Computed values

* amorphous InGaZnO_x (In/Ga/Zn molar ratio 1/4/1), Ga atom (bonded to 4 O at 1.81 to 1.88 Å), defect-free, melt-quenched sample 8: LAK on r2SCAN geometries (remark: such values missed their lab check; a learned potential made the glass) ⁷¹Ga NMR quadrupolar coupling parameter C_Q 16.6 MHz
* free-standing HfO$_2$ slab (parent phase: antipolar orthorhombic Pbca, orientation: (211), cation layers: 5), orientation given for a 10.0 × 5.2 × 5.0 Å bulk cell, each surface carrying 3 adsorbed HF per 89 Å²: r2SCAN+rVV10 (remark: not checked against measurements) mean surface M–(μ_2-OH) distance 2.14 Å, average net charge from Bader analysis of surface OH attached to 2 metal centers -0.66 e
* amorphous InGaZnO_x (In/Ga/Zn molar ratio 3/1/1), O atom (neighbours Ga at 1.88 Å (which has 4 O), Ga at 2.09 Å (5 O), In at 2.15 Å (5 O)), defect-free, melt-quenched sample 6: HSE06 ΔSCF on r2SCAN geometries (remark: not checked against measurements; a learned potential made the glass) oxygen 1s core-level binding energy minus its mean value in the film without defects -0.35 eV
* HCOOH* → CHOH* + O* step on an Ru(0001) slab with 1.9 chd per nm² already adsorbed, 1.59 nm² cell, chd: 1,3-cyclohexadiene: r2SCAN+rVV10//rev-vdW-DF2 (remark: the same calculation in rev-vdW-DF2 missed its lab check on clean surfaces' barriers) intrinsic activation energy of the surface step, from the adsorbed reactant 0.60 eV
* cubic gallium monophosphide, N$_{P}$-S$_{P}$ pair, charge 0, spin 1/2, about Cs symmetry, nucleus: Ga with 4 P at 2.36 to 2.37 Å, 7.33 Å from the atom with the most spin: HSE06 (remark: this charge is never the stable one) local spin population from Voronoi analysis 0.013 electrons, atomic s spin population ρ$_s$ (PAW sphere) 0.005 electrons, PAW-sphere p spin population of the atom 0.005 electrons, d-orbital spin population in the atom's PAW sphere 0.001 electrons
* reactant complex of the gas-phase protolysis Ir(acac)(cod) + HN(CH3)2 → Ir(N(CH3)2)(cod) + Hacac, singlet; Hacac: acetylacetone (enol), acac: acetylacetonate, cod: 1,5-cyclooctadiene: ωB97X-D3(BJ) hydrogen–oxygen distance for the bond that the reaction forms 2.53 Å, MBO(H–O) for the bond formed during the reaction 0.00
* a shorted capacitor of polar (Pca21) HfO2 (001) between Co-ended CoSi2(001) electrodes, 8 cation planes thick, fluorite-type CoSi2 strained to fit the film, abrupt single-domain model, polarization counted from cubic fluorite, polarized from bottom to top, with one O moved from the film's outermost layer into the electrode at the bottom interface, one per 52 Å², neutral cell: LDA on r2SCAN+rVV10 geometries (remark: the same calculation in r2SCAN+rVV10 missed its lab check; the electrode is strained by up to 5.6%) O transfer energy from the film into the electrode 2.54 eV
* the reaction Co(iPr-dad)2(g) + 2 SiH3CH3(g) → CoSi2(s) + 2 CH3CCH(g) + 4 C2H4(g) + 4 HCN(g) + 8 H2(g), iPr-dad: 1,4-diisopropyl-1,4-diazabutadiene: r2SCAN+rVV10//rev-vdW-DF2 (remark: this method missed its lab check, putting depositions too far uphill) electronic energy change of the reaction, ΔE 15.43 eV, ΔG at 200 °C with each gas at 1 bar 3.09 eV, ΔG at 300 °C with each gas at 1 bar 0.92 eV, ΔG at 400 °C with each gas at 1 bar -1.25 eV
* molybdenum monophosphide (space group P-6m2), point defect Ir$_{P}$, rich limits from the elemental reference phases or the onset of spontaneous vacancy formation, neglecting secondary compound phases: optB86b-vdW on r2SCAN geometries (remark: not checked against measurements) heat of solution of bulk iridium at the Mo-rich limit 2.50 eV, heat of solution of bulk iridium at the P-rich limit 3.87 eV
* the reaction SiF4* → SiF3* + F* on Si-terminated tetragonal WSi2(112) precovered with 9.6 F per nm², 1.24 nm² cell: RPBE//rev-vdW-DF2 (remark: the surface itself rearranges; the layer rearranges into a higher form than its reference, and a lower one may exist; an adsorbed state may be short-lived; may include a further rebuilding of the surface) activation barrier for the back reaction starting from separately adsorbed products 1.43 eV
* single-layer SnS-type Ge$_2$STe with upper Ge/S and lower Ge/Te atoms, polar initial guess, then relaxed: HSE06 on r2SCAN+rVV10 geometries (remark: not checked against measurements; another form is lower than the polar one) calculated band gap E$_g$ 1.40 eV
* beta-trisilicon tetranitride, point defect Bi$_{Si}$, charge -2, spin 1/2, about Cs symmetry, nucleus: Si with 4 N at 1.71 to 1.74 Å, 5.66 Å from the atom with the most spin, mean of 2 alike: HSE06 local spin population from Voronoi analysis 0.001 electrons
* reaction H2O* + O* → 2 OH* on Al/Cu-terminated η2-CuAl(001) (axes b < c < a): RPBE//rev-vdW-DF2 (remark: not checked against measurements) reaction energy at infinite separation of the adsorbed species -0.78 eV
* organosilicate glass (SiCOH) with one methyl group to each Si (modelled as Si22C22O33H66), reaction Si-O + CH3OH → Si-OCH3 + H-O of one molecule with one Si-O bond, at one 1.63 Å bond picked as typical, with the attacked Si bonded to 3 O and 1 C, and the leaving O to 2 Si at an angle of 130° to the bond, with the molecule beside it, before it reacts: r2SCAN+rVV10 (remark: the glass is a bond-switching model) Bader effective charge of the Si being attacked 3.15 e, Bader effective charge of the departing O atom -1.64 e, Bader effective charge of the O atom originating from the molecule -1.20 e, q$_{Bader}$(transferred H) 0.64 e
* ferroelectric Pca2_1 Hf$_{0.5}$Zr$_{0.5}$O$_2$(111) film sandwiched between Ru(0001) electrodes under short-circuit conditions, 6 cation planes thick, ordered alloy, hcp Ru strained to fit the film, abrupt single-domain model, polarization counted from cubic fluorite, with Zr in place of all the outermost cations at its top interface, at the bottom electrode: RPBE on r2SCAN+rVV10 geometries (remark: the same calculation in r2SCAN+rVV10 missed its lab check; includes any change in the interface's bonding) switching-induced shift of the electron injection barrier (P away from minus toward the electrode) -0.18 eV
* hydroxylated m-ZrO$_2$(001) slab with 7.5 bridge-bonded OH per nm² of surface, surface O atom (bonded to 2 Zr, and to Al of the adsorbate; 0.1 Å below the adsorbate-free surface's top heavy atom) beside the adsorbed product of the step O-H* + AlEt3 → O-AlEt2* + C2H6, adsorbate coverage of 0.93 per nm²: r2SCAN+rVV10 (remark: the product may have lower forms) min. O-Zr bond distance 2.10 Å, O-Zr bond length (max) 2.15 Å, oxygen–aluminum bond distance to the adsorbate 1.80 Å
* the reaction CH3CHCH2* → CH2CHCH2* + H* on Al-terminated NiAl(100): harmonic transition-state theory on optB88-vdW//rev-vdW-DF2 (remark: the same calculation in rev-vdW-DF2 missed its lab check on barriers) decadic logarithm of the forward rate coefficient in s⁻¹ at 200 °C 3.9, decadic logarithm of the forward rate coefficient in s⁻¹ at 300 °C 5.5, decadic logarithm of the forward rate coefficient in s⁻¹ at 400 °C 6.6, lg(k$_{rev}$/s⁻¹) at 300 °C, site-normalised, unit coverages 1.6, common logarithm of the reaction probability per molecule striking the surface from the gas at 300 °C 0.0
* initially clean buckled-dimer Si(100)-p(2×2) with 10.2 Cl atoms added per nm², one impact of a neutral 15 eV Ar atom, normal incidence, aimed at a point 0.1 Å from the middle of the widest gap between the top atoms, trajectory passing 0.29 Å from Cl 1.1 Å below the top and 0.60 Å from Si 3.0 Å below the top, slab at 0 K, at peak force on the projectile: RPBE on r2SCAN geometries (remark: not checked against measurements; one trajectory, not a mean) system potential energy measured from that of the unperturbed target and the free projectile 8.32 eV
* amorphous In-Ga oxide (In:Ga = 2:1), In atom (bonded to 6 O at 2.11 to 2.39 Å), defect-free, quenched sample 8: LAK on r2SCAN geometries (remark: such values missed their lab check, which had only other elements; a learned potential made the glass) ¹¹⁵In quadrupole coupling C_Q (eQV_zz/h) -213 MHz
* Sb2Te3 (space group R-3m), tetradymite structure, in tension along [2-1-10], other stresses relaxed: r2SCAN+rVV10 (remark: past the first instability in r2SCAN+rVV10) interatomic distance of the most elongated Sb-Te neighbor pair at 27.5% strain in tension 3.369 Å
* cubic BAs (space group F-43m), Zn migration by the interstitial mechanism, path: the lowest for long-range travel, charge +2: r2SCAN (remark: not checked against measurements) E$_m$ 1.44 eV, pressure derivative of the migration barrier, dE_m/dP 2.8 Å^3, dE_m/dε for in-plane biaxial strain, (001) plane (ε > 0 in tension) -38 meV/%, min. dE_m/dε over orientations (uniaxial stress ∥ [110], tensile ε > 0) -46 meV/%, largest (most positive) strain coefficient of the migration energy among orientations, under uniaxial tension along [110] 9 meV/%
* CO on Rh(100), surface cell area 1.16 nm²: rev-vdW-DF2 work function at an adsorbate density of 12.0 nm⁻² 7.18 eV, layer-averaged Bader charge of the adsorbates at a surface density of 12.0 nm⁻² -0.16 e, work function at an adsorbate density of 13.8 nm⁻² 7.34 eV, layer-averaged Bader charge of the adsorbates at a surface density of 13.8 nm⁻² -0.15 e
* α-quartz SiO2 (space group P3221), Mg on Si's site next to interstitial K, charge 0, spin 1/2, about C1 symmetry, nucleus: O with 1 Si at 1.63 Å and 1 Mg at 1.88 Å, with the most spin: HSE06 (remark: HSE06, which gave the structure, may spread the hole too far) ¹⁷O A$_{iso}$ -49.7 MHz, anisotropic ¹⁷O hyperfine coupling constant b (A∥ = a + 2b) -94.1 MHz, ¹⁷O C$_Q$ -9.31 MHz, η$_Q$ 0.55, local spin population from Voronoi analysis 0.593 electrons, atomic s spin population ρ$_s$ (PAW sphere) 0.010 electrons
* adsorbate-free Cu (100) facet, N atom (in C6H18N3Ti; bonded to 2 C and Ti; one of 2 alike) of the adsorbed product of the step Ti(NMe2)4 → Ti(NMe2)3* + NMe2*, adsorbate coverage of 0.99 per nm²: r2SCAN+rVV10 (remark: the product may have lower forms) N–C bond length 1.45 Å, N–Ti bond length 1.91 Å, height along the surface normal, measured from the adsorbate-free slab's topmost heavy atom 3.4 Å